Computed values

BEEF-vdW on rescaled rev-vdW-DF2 geometries predicts that the CsCl-type RuSi(110) slab with one Ti-for-Ru substitution 4.2 Å below its Ru/Si-terminated surface (remark: the same calculation in rev-vdW-DF2 missed its lab check on pure metals) has a formation energy of substitutional Ti on the Ru site (referenced to the elemental solids) of 1.04 eV.
RPBE on rescaled rev-vdW-DF2 geometries gives Al substituting for one Si atom at a depth of 4.5 Å in Mo/Si-terminated tetragonal MoSi2(110) (remark: the same calculation in rev-vdW-DF2 missed its lab check on pure metals) a formation energy of substitutional Al on the Si site (referenced to the elemental solids) of 0.17 eV.
BEEF-vdW on rescaled rev-vdW-DF2 geometries predicts that a substitutional B atom in the top layer of Pt(111) (off-site relaxation of B) (remark: the same calculation in rev-vdW-DF2 missed its lab check on pure metals) has a substitutional incorporation energy (B source: gaseous BH3 minus 3/2 H2, Pt sink: crystalline Pt) of -1.02 eV and a segregation energy ΔE_seg referenced to a like site 4.6 Å beneath the surface (negative values favour this site) of -0.12 eV.
r²SCAN+rVV10 on rescaled rev-vdW-DF2 geometries gives O in place of one Nb atom 2.2 Å below the Nb(110) surface (O relaxes off the site) (remark: the same calculation in rev-vdW-DF2 missed its lab check on pure metals; metastable, as a structure with a displaced host atom lies lower) an energy to replace one niobium atom with oxygen, using gaseous H2O minus H2 as the source and solid niobium as the sink of 0.41 eV and a segregation energy ΔE_seg referenced to a like site 4.6 Å beneath the surface (negative values favour this site) of 0.29 eV.
rev-vdW-DF2 gives substitutional N at the Si site 5.1 Å below the Si/Ti-terminated Ti5Si3(0001) surface (remark: this method missed its lab check on pure metals) a substitutional incorporation energy (N source: gaseous NH3 minus 3/2 H2, Si sink: crystalline Si) of 1.64 eV.
rev-vdW-DF2 predicts that the I_Si defect in the topmost plane of the Si-terminated (110) surface of Mo3Si (remark: this method missed its lab check on pure metals) has a ΔE for host + HI(g) → host with I replacing one Si + ½ H2(g) + Si(s) of -0.30 eV and a segregation energy ΔE_seg referenced to a like site 3.2 Å beneath the surface (negative values favour this site) of -4.91 eV.
BEEF-vdW on rescaled rev-vdW-DF2 geometries predicts that substitutional Mg at the Co site 0.1 Å below the Co/Si-terminated CoSi(100) surface (off-site relaxation of Mg) (remark: the same calculation in rev-vdW-DF2 missed its lab check on pure metals; the clean slab may be magnetic) has a substitution energy ΔE_sub (Mg source: solid Mg, Co sink: bulk ferromagnetic Co) of 0.32 eV.
r²SCAN+rVV10 on rescaled rev-vdW-DF2 geometries gives a single zinc solute atom on a substitutional site 0.7 Å below the (10-10) surface of ruthenium (remark: the same calculation in rev-vdW-DF2 missed its lab check on pure metals) a formation energy of substitutional Zn on the Ru site (referenced to the elemental solids) of -0.54 eV and a segregation energy ΔE_seg referenced to a like site 4.6 Å beneath the surface (negative values favour this site) of -0.97 eV.
rev-vdW-DF2 predicts that a single sulfur solute atom on a substitutional site 4.7 Å below the (111) surface of aluminum (remark: this method missed its lab check on pure metals) has an energy to replace one aluminum atom with sulfur, using gaseous H2S minus H2 as the source and solid aluminum as the sink of 0.14 eV.
RPBE on rescaled rev-vdW-DF2 geometries gives Pt in place of one Rh atom 2.3 Å below the Al/Rh-terminated RhAl(110) surface (remark: the same calculation in rev-vdW-DF2 missed its lab check on pure metals) a formation energy of substitutional Pt on the Rh site (referenced to the elemental solids) of 0.10 eV and a segregation energy ΔE_seg referenced to a like site 4.3 Å beneath the surface (negative values favour this site) of -0.18 eV.
r2SCAN meta-GGA gives Cu at an Ta site in a-Ta50Si20N30 (averaged over sites) (remark: not checked against measurements; a learned potential made the glass) a site-substitution energy against elemental bulk Cu and Ta of 1.72 eV.
RPBE on rescaled rev-vdW-DF2 geometries gives Ru-substituted NiSi2(111) (Si-terminated, one Si → Ru, site depth 4.6 Å) (off-site relaxation of Ru) (remark: the same calculation in rev-vdW-DF2 missed its lab check on pure metals) a formation energy of substitutional Ru on the Si site (referenced to the elemental solids) of 0.05 eV.
r²SCAN+rVV10 on rescaled rev-vdW-DF2 geometries predicts that substitutional Ti at the Ni site 0.3 Å below the Ni/Si-terminated NiSi(111) surface (lattice constants ordered b < a < c, titanium displaced from the site upon relaxation) (remark: the same calculation in rev-vdW-DF2 missed its lab check on pure metals) has a substitution energy ΔE_sub (Ti source: solid Ti, Ni sink: bulk ferromagnetic Ni) of 0.23 eV and a segregation energy ΔE_seg referenced to a like site 4.0 Å beneath the surface (negative values favour this site) of -1.05 eV.
RPBE on r²SCAN geometries gives Ir at an Ta site in a-TaN (averaged over sites) (remark: not checked against measurements; a learned potential made the glass) a site-substitution energy against elemental bulk Ir and Ta of 2.48 eV.
rev-vdW-DF2 gives S in place of one Al atom 4.0 Å below the Al-terminated Al3Ta(110) surface (remark: this method missed its lab check on pure metals) an energy to replace one aluminum atom with sulfur, using gaseous H2S minus H2 as the source and solid aluminum as the sink of 1.20 eV.
r²SCAN+rVV10 on rescaled rev-vdW-DF2 geometries gives S-substituted IrSi(011) (Si-terminated, one Si → S, site depth 1.5 Å) (lattice constants ordered b < a < c, sulfur displaced from the site upon relaxation) (remark: the same calculation in rev-vdW-DF2 missed its lab check on pure metals) an energy to replace one silicon atom with sulfur, using gaseous H2S minus H2 as the source and solid silicon as the sink of 1.40 eV.
BEEF-vdW on rescaled rev-vdW-DF2 geometries gives a single As-for-Ta substitution 3.3 Å under the terminating Si plane of TaSi2(10-12) (remark: the same calculation in rev-vdW-DF2 missed its lab check on pure metals; metastable, as a structure with a displaced host atom lies lower) a substitutional incorporation energy (As source: gaseous AsH3 minus 3/2 H2, Ta sink: crystalline Ta) of 3.39 eV.
rev-vdW-DF2 gives a single As-for-Ti substitution 1.3 Å under the terminating Al plane of Al3Ti(110) (off-site relaxation of As) (remark: this method missed its lab check on pure metals) a substitutional incorporation energy (As source: gaseous AsH3 minus 3/2 H2, Ti sink: crystalline Ti) of 0.80 eV and a segregation energy ΔE_seg referenced to a like site 4.0 Å beneath the surface (negative values favour this site) of -0.07 eV.
r²SCAN+rVV10 on rescaled rev-vdW-DF2 geometries predicts that substitutional Cu on one Al site 2.3 Å below the Al-terminated θ-CuAl2(001) surface (remark: the same calculation in rev-vdW-DF2 missed its lab check on pure metals) has a formation energy of substitutional Cu on the Al site (referenced to the elemental solids) of 0.29 eV and a segregation energy ΔE_seg referenced to a like site 4.7 Å beneath the surface (negative values favour this site) of -0.05 eV.
BEEF-vdW on rescaled rev-vdW-DF2 geometries predicts that C-substituted CoSi2(111) (Si-terminated, one Si → C, site depth 6.1 Å) (remark: the same calculation in rev-vdW-DF2 missed its lab check on pure metals; the thin clean slab is slightly more stable with its upper planes slid; a whole plane shifted sideways, so it may depend on the slab's size) has an energy cost of replacing one silicon atom by carbon, relative to gaseous CH4 less 2 H2 and to solid silicon of 4.21 eV.
RPBE on rescaled rev-vdW-DF2 geometries gives Si-terminated C54-TiSi2(111) with one Ti atom 1.0 Å below the surface replaced by N (off-site relaxation of N, indices for a cell with a < b < c) (remark: the same calculation in rev-vdW-DF2 missed its lab check on pure metals; the clean surface is partly reconstructed) a substitutional incorporation energy (N source: gaseous NH3 minus 3/2 H2, Ti sink: crystalline Ti) of 2.53 eV and a segregation energy ΔE_seg referenced to a like site 4.7 Å beneath the surface (negative values favour this site) of -2.11 eV.
r2SCAN meta-GGA predicts that Ru at an Zr site in a-ZrB2 (averaged over sites) (remark: not checked against measurements; a learned potential made the glass) has a site-substitution energy against elemental bulk Ru and Zr of 1.53 eV.
BEEF-vdW on rescaled rev-vdW-DF2 geometries gives W in place of one Ni atom 3.8 Å below the Ni-terminated δ-Ni2Si(100) surface (axes b < a < c) (remark: the same calculation in rev-vdW-DF2 missed its lab check on pure metals; the clean slab may be magnetic) a substitution energy ΔE_sub (W source: solid W, Ni sink: bulk ferromagnetic Ni) of 1.79 eV.
BEEF-vdW on rescaled rev-vdW-DF2 geometries gives Sb in place of one Al atom in the top plane of the Al-terminated RuAl(100) surface (remark: the same calculation in rev-vdW-DF2 missed its lab check on pure metals) a substitutional incorporation energy (Sb source: gaseous SbH3 minus 3/2 H2, Al sink: crystalline Al) of -1.34 eV and a segregation energy ΔE_seg referenced to a like site 5.8 Å beneath the surface (negative values favour this site) of -1.06 eV.
PBEsol on r²SCAN geometries gives Ag at an Ru site in a-Ru50Ta50 (averaged over sites) (remark: not checked against measurements; a learned potential made the glass; only 2 sites gave a value) a site-substitution energy against elemental bulk Ag and Ru of 1.29 eV.
BEEF-vdW on rescaled rev-vdW-DF2 geometries gives a single ruthenium solute atom on a substitutional site 5.2 Å below the (111) surface of molybdenum (remark: the same calculation in rev-vdW-DF2 missed its lab check on pure metals) a formation energy of substitutional Ru on the Mo site (referenced to the elemental solids) of 0.54 eV.
rev-vdW-DF2 predicts that S in place of one W atom in the top plane of the W(100) surface (S relaxes off the site) (remark: this method missed its lab check on pure metals; metastable, as the impurity lies over 1 eV lower away from the site) has an energy to replace one tungsten atom with sulfur, using gaseous H2S minus H2 as the source and solid tungsten as the sink of -2.05 eV and a segregation energy ΔE_seg referenced to a like site 4.6 Å beneath the surface (negative values favour this site) of -4.67 eV.
rev-vdW-DF2 predicts that a single germanium solute atom on a substitutional site 1.8 Å below the (100) surface of rhodium (remark: this method missed its lab check on pure metals) has a formation energy of substitutional Ge on the Rh site (referenced to the elemental solids) of -0.74 eV and a segregation energy ΔE_seg referenced to a like site 3.7 Å beneath the surface (negative values favour this site) of -0.18 eV.
RPBE on rescaled rev-vdW-DF2 geometries predicts that B in place of one Cu atom 3.6 Å below the Cu(100) surface (remark: the same calculation in rev-vdW-DF2 missed its lab check on pure metals) has a substitutional incorporation energy (B source: gaseous BH3 minus 3/2 H2, Cu sink: crystalline Cu) of 1.05 eV and a segregation energy ΔE_seg referenced to a like site 5.4 Å beneath the surface (negative values favour this site) of -0.01 eV.
rev-vdW-DF2 predicts that a single Sn-for-Nb substitution 0.7 Å under the terminating Si plane of NbSi2(10-12) (off-site relaxation of Sn) (remark: this method missed its lab check on pure metals) has a formation energy of substitutional Sn on the Nb site (relative to bulk solid α-Sn and Nb) of 1.43 eV and a segregation energy ΔE_seg referenced to a like site 4.1 Å beneath the surface (negative values favour this site) of -3.08 eV.
rev-vdW-DF2 gives a single chlorine solute atom on a substitutional site 2.2 Å below the (110) surface of tantalum (off-site relaxation of Cl) (remark: this method missed its lab check on pure metals) a ΔE for host + HCl(g) → host with Cl replacing one Ta + ½ H2(g) + Ta(s) of 2.49 eV and a segregation energy ΔE_seg referenced to a like site 4.6 Å beneath the surface (negative values favour this site) of 0.32 eV.
r²SCAN+rVV10 on rescaled rev-vdW-DF2 geometries predicts that one S solute atom at a substitutional site 2.0 Å under the FM Ni(111) surface (remark: the same calculation in rev-vdW-DF2 missed its lab check on pure metals) has an E_f(S_Ni) referenced to H2S(g) − H2(g) and to FM bulk Ni of 0.66 eV and a segregation energy ΔE_seg referenced to a like site 4.0 Å beneath the surface (negative values favour this site) of 0.12 eV.